Computed values

Within DFT (r2SCAN), monoclinic Sr3Pt4Si2 [C2/m] is found to have a reflectance at 450 nm of 44 %, a reflectance at 550 nm of 48 %, a reflectance at 633 nm of 46 % and a reflectance at 650 nm of 47 %.
rhombohedral FrBa2Zn2F9 [R3m] was studied in DFT (r2SCAN), where its ab-plane hole mass equals 6.0 m₀.